Simulation summary

trigonal TaSiC2 in P3m1, no. 156
functional: r²SCAN
remark: doubtful: it includes the strain energy of another functional's geometry
formation energy from the elements: -0.13 eV atom⁻¹